Calculated properties

## amorphous InGaZnO4 of low density (5.24 g/cm³), Ga atom (bonded to 4 O; 3.24 Å from the defect) at an O vacancy holding two H (charge 0; as two H on metals; the missing O was bonded to 2 In and 1 Ga; nearest metals Ga at 1.8 Å, In at 2.3 Å, In at 2.4 Å, Ga at 3.2 Å and Ga at 3.4 Å)
HSE06 on r2SCAN geometries results
remark: such values missed their lab check; a learned potential made the glass
quadrupole coupling C_Q of ⁷¹Ga: -16.6 MHz